r2SCAN gives Ti$_{2}$AlC in #194 (Mn+1AXn (MAX) phase, pulled along [0001], remaining stress components fully relaxed) an ε$_{trans}$ (⊥ load, ⊥ [2$\bar{1}$$\bar{1}$0]) at ε$_{axial}$ = +1% of -0.1 %, an ε$_{trans}$ (⊥ load, ⊥ [2$\bar{1}$$\bar{1}$0]) at ε$_{axial}$ = +2.5% of -0.4 %, an ε$_{trans}$ (⊥ load, ⊥ [2$\bar{1}$$\bar{1}$0]) at ε$_{axial}$ = +5% of -0.6 %, an ε$_{trans}$ (⊥ load, ⊥ [2$\bar{1}$$\bar{1}$0]) at ε$_{axial}$ = +7.5% of -0.9 %, an ε$_{trans}$ (⊥ load, ⊥ [2$\bar{1}$$\bar{1}$0]) at ε$_{axial}$ = +10% of -1.2 % and an ε$_{trans}$ (⊥ load, ⊥ [2$\bar{1}$$\bar{1}$0]) at ε$_{axial}$ = +12.5% of -1.6 %.
r2SCAN predicts that TiAl$_{3}$ in #139 (D0₂₂-type, tensile strain along [110] with all other stress components relaxed) (remark: run without spin, though a magnetic state lies lower at the highest stress) has a transverse strain along [001] at 1% tensile strain of -0.2 %, a transverse strain along [001] at 2.5% tensile strain of -0.5 %, a transverse strain along [001] at 5% tensile strain of -1.1 %, a transverse strain along [001] at 7.5% tensile strain of -1.6 %, a transverse strain along [001] at 10% tensile strain of -2.2 % and a transverse strain along [001] at 12.5% tensile strain of -3.0 %.
r2SCAN gives CrSi$_{2}$ in #180 (C40 crystal, stretched in the [10$\bar{1}$0] direction, cell otherwise free to relax) a transverse strain along [$\bar{1}$2$\bar{1}$0] at 1% tensile strain of -0.1 %, a transverse strain along [$\bar{1}$2$\bar{1}$0] at 2.5% tensile strain of -0.3 %, a transverse strain along [$\bar{1}$2$\bar{1}$0] at 5% tensile strain of -0.6 %, a transverse strain along [$\bar{1}$2$\bar{1}$0] at 7.5% tensile strain of -0.9 %, a transverse strain along [$\bar{1}$2$\bar{1}$0] at 10% tensile strain of -1.3 % and a transverse strain along [$\bar{1}$2$\bar{1}$0] at 12.5% tensile strain of -1.6 %.
r2SCAN gives ordered In-for-W substitution (1 per 16 W sites) in W in #229 (W$_{15}$In cell in Pm-3m, no net charge, uniaxial-stress tension in [100], other stress components zero) a transverse strain along [010] at 1% tensile strain of -0.3 %, a transverse strain along [010] at 2.5% tensile strain of -0.7 %, a transverse strain along [010] at 5% tensile strain of -1.4 %, a transverse strain along [010] at 7.5% tensile strain of -2.2 %, a transverse strain along [010] at 10% tensile strain of -3.0 % and a transverse strain along [010] at 12.5% tensile strain of -3.9 %.
r2SCAN gives ordered B-for-Al substitution (1 per 8 Al sites) in AlN in #186 (wurtzite, charge-neutral Al$_{7}$BN$_{8}$ supercell, space group P3m1, uniaxial tension along [0001], other stress components relaxed) (remark: the structure may change to another form before the highest stress) an ε$_{trans}$ (⊥ load, ⊥ [2$\bar{1}$$\bar{1}$0]) at ε$_{axial}$ = +19.1% of -1.8 %, an ε$_{trans}$ (⊥ load, ⊥ [2$\bar{1}$$\bar{1}$0]) at ε$_{axial}$ = +20.3% of -1.7 % and an ε$_{trans}$ (⊥ load, ⊥ [2$\bar{1}$$\bar{1}$0]) at ε$_{axial}$ = +21.6% of -1.6 %.
r2SCAN gives AlSb in #216 (tensile loading in the [100] direction, uniaxial stress state) an ε$_{trans}$ (⊥ load, ⊥ [010]) at ε$_{axial}$ = +1% of -0.3 %, an ε$_{trans}$ (⊥ load, ⊥ [010]) at ε$_{axial}$ = +2.5% of -0.8 %, an ε$_{trans}$ (⊥ load, ⊥ [010]) at ε$_{axial}$ = +5% of -1.5 %, an ε$_{trans}$ (⊥ load, ⊥ [010]) at ε$_{axial}$ = +7.5% of -2.1 %, an ε$_{trans}$ (⊥ load, ⊥ [010]) at ε$_{axial}$ = +10% of -2.7 % and an ε$_{trans}$ (⊥ load, ⊥ [010]) at ε$_{axial}$ = +12.5% of -3.2 %.
r2SCAN predicts that ZnTe in F-43m (in tension along [100], other stresses relaxed) (remark: past the first instability in r2SCAN) has a transverse strain along [010] at 30% tensile strain of -6.2 %, a transverse strain along [010] at 32.5% tensile strain of -6.4 %, a transverse strain along [010] at 35% tensile strain of -6.6 %, a transverse strain along [010] at 37.5% tensile strain of -6.8 %, a transverse strain along [010] at 40% tensile strain of -7.0 % and a transverse strain along [010] at 42.5% tensile strain of -7.6 %.
r2SCAN gives Mo$_{5}$Si$_{3}$ in #140 (W$_{5}$Si$_{3}$-type crystal, [001] tensile test, cell otherwise free to relax) (remark: past the first instability in r2SCAN) an ε$_{trans}$ (⊥ load, ⊥ [100]) at ε$_{axial}$ = +40% of -6.6 %, an ε$_{trans}$ (⊥ load, ⊥ [100]) at ε$_{axial}$ = +42.5% of -6.8 % and an ε$_{trans}$ (⊥ load, ⊥ [100]) at ε$_{axial}$ = +45% of -7.1 %.
r2SCAN gives Ni$_{3}$Si in #221 (L1_2 structure, uniaxial tension along [100], all other stress components relaxed) (remark: run without spin, though a magnetic state lies lower at the highest stress) a transverse strain along [010] at 1% tensile strain of -0.3 % and a transverse strain along [010] at 2.5% tensile strain of -0.8 %.
r2SCAN gives IrSi in #62 (isostructural with MnP, axes chosen so that b < a < c, pulled parallel to [100], only the axial stress nonzero) a transverse strain along [010] at 1% tensile strain of -0.6 %, a transverse strain along [010] at 2.5% tensile strain of -1.4 %, a transverse strain along [010] at 3.8% tensile strain of -2.1 %, a transverse strain along [010] at 4.4% tensile strain of -2.4 %, a transverse strain along [010] at 5% tensile strain of -2.7 % and a transverse strain along [010] at 5.6% tensile strain of -3.1 %.
r2SCAN predicts that Pd in Fm-3m (in tension along [111], other stresses relaxed) (remark: a lower, probably false magnetic state was set aside; past the first instability in r2SCAN) has an ε$_{trans}$ (⊥ load, ⊥ [1$\bar{1}$0]) at ε$_{axial}$ = +22.5% of -3.8 %, an ε$_{trans}$ (⊥ load, ⊥ [1$\bar{1}$0]) at ε$_{axial}$ = +25% of -4.0 %, an ε$_{trans}$ (⊥ load, ⊥ [1$\bar{1}$0]) at ε$_{axial}$ = +27.5% of -4.1 %, an ε$_{trans}$ (⊥ load, ⊥ [1$\bar{1}$0]) at ε$_{axial}$ = +30% of -4.2 %, an ε$_{trans}$ (⊥ load, ⊥ [1$\bar{1}$0]) at ε$_{axial}$ = +32.5% of -4.3 % and an ε$_{trans}$ (⊥ load, ⊥ [1$\bar{1}$0]) at ε$_{axial}$ = +35% of -4.4 %.
r2SCAN gives GaSb in F-43m (in compression along [110], other stresses relaxed) a lateral strain normal to both the load axis and [001] at 12% axial compression of 0.9 %, a lateral strain normal to both the load axis and [001] at 14% axial compression of 1.5 %, a lateral strain normal to both the load axis and [001] at 14.6% axial compression of 2.2 % and a lateral strain normal to both the load axis and [001] at 16% axial compression of 4.1 %.
r2SCAN gives Mo3Si in Pm-3n (Cr3Si-type structure, in tension along [100], other stresses relaxed) (remark: past the first instability in r2SCAN) an ε$_{trans}$ (⊥ load, ⊥ [010]) at ε$_{axial}$ = +35% of -5.5 % and an ε$_{trans}$ (⊥ load, ⊥ [010]) at ε$_{axial}$ = +37.5% of -5.7 %.
r2SCAN gives an ordered alloy with Sb on 1 of 8 As sites in GaAs in F-43m (neutral Ga8As7Sb cell of symmetry F-43m, in tension along [111], other stresses relaxed) an ε$_{trans}$ (⊥ load, ⊥ [1$\bar{1}$0]) at ε$_{axial}$ = +1% of -0.2 %, an ε$_{trans}$ (⊥ load, ⊥ [1$\bar{1}$0]) at ε$_{axial}$ = +2.5% of -0.4 %, an ε$_{trans}$ (⊥ load, ⊥ [1$\bar{1}$0]) at ε$_{axial}$ = +5% of -0.7 %, an ε$_{trans}$ (⊥ load, ⊥ [1$\bar{1}$0]) at ε$_{axial}$ = +7.5% of -1.0 %, an ε$_{trans}$ (⊥ load, ⊥ [1$\bar{1}$0]) at ε$_{axial}$ = +10% of -1.2 % and an ε$_{trans}$ (⊥ load, ⊥ [1$\bar{1}$0]) at ε$_{axial}$ = +12.5% of -1.3 %.
r2SCAN predicts that ZrN in #225 (relaxed [111] tensile loading at a fixed hydrostatic pressure of 8 GPa, with the pressurized crystal as the stress and strain reference) has a transverse strain along [1$\bar{1}$0] at 1% tensile strain of -0.3 %, a transverse strain along [1$\bar{1}$0] at 2.5% tensile strain of -0.7 %, a transverse strain along [1$\bar{1}$0] at 5% tensile strain of -1.4 %, a transverse strain along [1$\bar{1}$0] at 7.5% tensile strain of -2.1 %, a transverse strain along [1$\bar{1}$0] at 10% tensile strain of -2.6 % and a transverse strain along [1$\bar{1}$0] at 12.5% tensile strain of -3.1 %.
r2SCAN gives NiAl in #221 (tensile loading in the [210] direction, uniaxial stress state) a transverse strain along [001] at 15% tensile strain of -6.5 %, a transverse strain along [001] at 17.5% tensile strain of -7.3 %, a transverse strain along [001] at 20% tensile strain of -8.1 %, a transverse strain along [001] at 22.5% tensile strain of -8.7 %, a transverse strain along [001] at 25% tensile strain of -9.2 % and a transverse strain along [001] at 27.5% tensile strain of -9.5 %.
r2SCAN predicts that CdTe in #216 (compression ∥ [100], all other σ$_{ij}$ = 0) (remark: past the first instability in r2SCAN) has a [010] lateral strain at a longitudinal compressive strain of 30% of 12.8 %.
r2SCAN predicts that BAs in #216 (relaxed [111] tensile loading at a fixed hydrostatic pressure of 8 GPa, with the pressurized crystal as the stress and strain reference) has an ε$_{trans}$ (⊥ load, ⊥ [1$\bar{1}$0]) at ε$_{axial}$ = +15% of -1.0 %, an ε$_{trans}$ (⊥ load, ⊥ [1$\bar{1}$0]) at ε$_{axial}$ = +17.5% of -1.1 %, an ε$_{trans}$ (⊥ load, ⊥ [1$\bar{1}$0]) at ε$_{axial}$ = +18.8% of -1.1 % and an ε$_{trans}$ (⊥ load, ⊥ [1$\bar{1}$0]) at ε$_{axial}$ = +20% of -1.1 %.
r2SCAN gives TiSi$_{2}$ in #180 (C40 crystal, stretched in the [10$\bar{1}$0] direction, cell otherwise free to relax) an ε$_{trans}$ (⊥ load, ⊥ [$\bar{1}$2$\bar{1}$0]) at ε$_{axial}$ = +1% of -0.1 %, an ε$_{trans}$ (⊥ load, ⊥ [$\bar{1}$2$\bar{1}$0]) at ε$_{axial}$ = +2.5% of -0.2 %, an ε$_{trans}$ (⊥ load, ⊥ [$\bar{1}$2$\bar{1}$0]) at ε$_{axial}$ = +5% of -0.4 %, an ε$_{trans}$ (⊥ load, ⊥ [$\bar{1}$2$\bar{1}$0]) at ε$_{axial}$ = +7.5% of -0.7 %, an ε$_{trans}$ (⊥ load, ⊥ [$\bar{1}$2$\bar{1}$0]) at ε$_{axial}$ = +10% of -0.9 % and an ε$_{trans}$ (⊥ load, ⊥ [$\bar{1}$2$\bar{1}$0]) at ε$_{axial}$ = +12.5% of -1.3 %.
r2SCAN predicts that CuAl2 in I4/mcm (C16 structure, in tension along [110], other stresses relaxed) (remark: the structure may change to another form before the highest stress; past the first instability in r2SCAN) has a transverse strain along [001] at 27.5% tensile strain of -0.7 %.
r2SCAN gives ordered Pt-for-Cu substitution (1 per 16 Cu sites) in Cu in #225 (neutral Cu$_{15}$Pt cell with Im-3m symmetry, [110] tension, lateral contraction and shears free to relax) an ε$_{trans}$ (⊥ load, ⊥ [001]) at ε$_{axial}$ = +10% of 2.4 %.
r2SCAN predicts that PdSi in #62 (isostructural with MnP, axes chosen so that b < a < c, pulled parallel to [010], only the axial stress nonzero) has a transverse strain along [100] at 1% tensile strain of -0.3 %, a transverse strain along [100] at 2.5% tensile strain of -0.7 %, a transverse strain along [100] at 5% tensile strain of -1.3 %, a transverse strain along [100] at 7.5% tensile strain of -1.9 %, a transverse strain along [100] at 10% tensile strain of -2.4 % and a transverse strain along [100] at 12.5% tensile strain of -2.8 %.
r2SCAN gives IrAl$_{3}$ in #194 (Na$_{3}$As-type crystal, [2$\bar{1}$$\bar{1}$0] tensile test, cell otherwise free to relax) (remark: past the first instability in r2SCAN) a transverse strain along [0001] at 5% tensile strain of -0.3 %, a transverse strain along [0001] at 7.5% tensile strain of -0.4 %, a transverse strain along [0001] at 10% tensile strain of -0.5 %, a transverse strain along [0001] at 12.5% tensile strain of -0.7 %, a transverse strain along [0001] at 15% tensile strain of -0.8 % and a transverse strain along [0001] at 17.5% tensile strain of -1.1 %.
r2SCAN predicts that GaN in #216 (tensile loading in the [110] direction, uniaxial stress state) has a transverse strain along [001] at 15% tensile strain of -9.9 %, a transverse strain along [001] at 17.5% tensile strain of -11.7 %, a transverse strain along [001] at 20% tensile strain of -13.6 %, a transverse strain along [001] at 22.5% tensile strain of -15.4 %, a transverse strain along [001] at 25% tensile strain of -17.2 % and a transverse strain along [001] at 27.5% tensile strain of -19.0 %.
r2SCAN gives CaO in #225 (tensile loading in the [100] direction, uniaxial stress state) (remark: past the first instability in r2SCAN) a transverse strain along [010] at 10% tensile strain of -1.6 %, a transverse strain along [010] at 12.5% tensile strain of -2.0 %, a transverse strain along [010] at 15% tensile strain of -2.2 %, a transverse strain along [010] at 17.5% tensile strain of -2.5 %, a transverse strain along [010] at 20% tensile strain of -2.7 % and a transverse strain along [010] at 22.5% tensile strain of -2.9 %.
r2SCAN gives an ordered alloy with Mn on 1 of 8 In sites in InP in F-43m (neutral In7MnP8 cell of symmetry F-43m, in tension along [111], other stresses relaxed) an ε$_{trans}$ (⊥ load, ⊥ [1$\bar{1}$0]) at ε$_{axial}$ = +1% of -0.3 %, an ε$_{trans}$ (⊥ load, ⊥ [1$\bar{1}$0]) at ε$_{axial}$ = +2.5% of -0.6 %, an ε$_{trans}$ (⊥ load, ⊥ [1$\bar{1}$0]) at ε$_{axial}$ = +5% of -1.2 %, an ε$_{trans}$ (⊥ load, ⊥ [1$\bar{1}$0]) at ε$_{axial}$ = +7.5% of -1.8 %, an ε$_{trans}$ (⊥ load, ⊥ [1$\bar{1}$0]) at ε$_{axial}$ = +10% of -2.2 % and an ε$_{trans}$ (⊥ load, ⊥ [1$\bar{1}$0]) at ε$_{axial}$ = +12.5% of -2.5 %.
r2SCAN predicts that Pt$_{2}$Si in #139 (tensile loading in the [001] direction, uniaxial stress state) (remark: past the first instability in r2SCAN) has an ε$_{trans}$ (⊥ load, ⊥ [100]) at ε$_{axial}$ = +17.5% of -4.0 %, an ε$_{trans}$ (⊥ load, ⊥ [100]) at ε$_{axial}$ = +20% of -4.4 %, an ε$_{trans}$ (⊥ load, ⊥ [100]) at ε$_{axial}$ = +22.5% of -4.8 %, an ε$_{trans}$ (⊥ load, ⊥ [100]) at ε$_{axial}$ = +25% of -5.1 %, an ε$_{trans}$ (⊥ load, ⊥ [100]) at ε$_{axial}$ = +27.5% of -5.4 % and an ε$_{trans}$ (⊥ load, ⊥ [100]) at ε$_{axial}$ = +30% of -5.7 %.
r2SCAN gives Al3Sc in Pm-3m (L12 structure, under a constant hydrostatic tension of 2 GPa, in tension along [111], other stresses relaxed, stress and strain counted from the hydrostatic state) a transverse strain along [1$\bar{1}$0] at 1% tensile strain of -0.1 %, a transverse strain along [1$\bar{1}$0] at 2.5% tensile strain of -0.3 %, a transverse strain along [1$\bar{1}$0] at 5% tensile strain of -0.6 %, a transverse strain along [1$\bar{1}$0] at 7.5% tensile strain of -0.9 %, a transverse strain along [1$\bar{1}$0] at 10% tensile strain of -1.1 % and a transverse strain along [1$\bar{1}$0] at 12.5% tensile strain of -1.2 %.
r2SCAN predicts that CuZn in #221 (tensile loading in the [111] direction, uniaxial stress state) (remark: past the first instability in r2SCAN) has an ε$_{trans}$ (⊥ load, ⊥ [1$\bar{1}$0]) at ε$_{axial}$ = +20% of -4.2 %.
r2SCAN predicts that SiC in #216 (compression ∥ [111], all other σ$_{ij}$ = 0) has a [1$\bar{1}$0] lateral strain at a longitudinal compressive strain of 24% of 5.5 %, a [1$\bar{1}$0] lateral strain at a longitudinal compressive strain of 26% of 6.5 % and a [1$\bar{1}$0] lateral strain at a longitudinal compressive strain of 28% of 8.5 %.
r2SCAN gives ZnO in #186 (hexagonal wurtzite, uniaxial [0001] tension superimposed on a constant hydrostatic tensile preload of 2 GPa, other stresses relaxed, stress and strain zeroed after preloading) a transverse strain along [2$\bar{1}$$\bar{1}$0] at 1% tensile strain of -0.3 %, a transverse strain along [2$\bar{1}$$\bar{1}$0] at 2.5% tensile strain of -0.8 %, a transverse strain along [2$\bar{1}$$\bar{1}$0] at 5% tensile strain of -1.5 %, a transverse strain along [2$\bar{1}$$\bar{1}$0] at 7.5% tensile strain of -2.2 %, a transverse strain along [2$\bar{1}$$\bar{1}$0] at 10% tensile strain of -2.7 % and a transverse strain along [2$\bar{1}$$\bar{1}$0] at 12.5% tensile strain of -3.1 %.
r2SCAN gives RuSi in Pm-3m (in compression along [111], other stresses relaxed) a [1$\bar{1}$0] lateral strain at a longitudinal compressive strain of 0.8% of 0.3 %, a [1$\bar{1}$0] lateral strain at a longitudinal compressive strain of 2% of 0.8 %, a [1$\bar{1}$0] lateral strain at a longitudinal compressive strain of 4% of 1.6 %, a [1$\bar{1}$0] lateral strain at a longitudinal compressive strain of 6% of 2.3 %, a [1$\bar{1}$0] lateral strain at a longitudinal compressive strain of 8% of 3.0 % and a [1$\bar{1}$0] lateral strain at a longitudinal compressive strain of 10% of 3.7 %.